First-principles data

Within G₀W₀@r2SCAN (with r2SCAN's spin-orbit coupling added), minium (red lead) is found to have a calculated G0W0+SOC direct band gap of 2.52 eV and a calculated ΔEg (direct minus fundamental, SOC-corrected G0W0) of 0.05 eV.
strontium nickelate (space group No. 62) was studied in HSE06 hybrid DFT, where its calculated smallest valence-to-conduction band separation at the same k-point equals 3.30 eV.